Calculated properties

monoclinic ZrO2 (P2_1/c), O–Cl complex (O_i–Cl_O), charge -2, spin 1/2, on the O site with 3 Zr at a mean 2.09 Å, about C1 symmetry, nucleus: O with 4 Zr at 2.13 to 2.23 Å, 2.16 Å from the atom with the most spin; r2SCAN on HSE06 geometries (remark: in a test radical the isotropic part was over 25% off the all-electron value); isotropic hyperfine parameter a for ¹⁷O: -1.14 MHz; ¹⁷O dipolar hyperfine coupling T (A∥ = a_iso + 2T): -2.73 MHz
I/WSi2(112) (tetragonal, Si termination, W precoverage 18.5 nm⁻²), simulation cell of 1.24 nm² in the surface plane; rev-vdW-DF2 (remark: this method missed its lab check on clean surfaces; the layer is metastable); chemisorption or physisorption energy (negative if bound): -4.41 eV; change in adsorbate binding energy from the clean surface (positive = weakened, negative = strengthened): -1.66 eV
bare rutile TiO2(110), ordered monolayer of the carboxylic acid C13H10O2 (R-COOH → RCOO* + H*, R = biphenyl-4-yl, H* on a surface anion), 5.23 molecules/nm², 2 per cell; BEEF-vdW on rev-vdW-DF2 geometries (remark: not checked against measurements; sensitive to the slab's thickness; not every molecule is bonded to the surface; protons moved, so the layer isn't quite the equation's product); monolayer formation energy per molecule from the uncoated substrate and the vapor (negative values favorable): -1.31 eV
monolayer α-In2Se3-type Ga2S2Se whose planes run S, Ga, S, Ga, Se from the bottom, the polar form is the one with its fourfold metal below, second-lowest form kept from a search in a 1×1 cell, on the polar form's lattice, space group P3m1; r2SCAN+rVV10 (remark: not checked against measurements; only roughly relaxed, and may have returned to the polar or another known form); energy measured from that of the polar configuration: 8.00 meV per 5-atom cell; magnitude of the electrostatic potential step across it: 1.26 V; vertical centre-to-centre distance between the highest and lowest atoms: 5.99 Å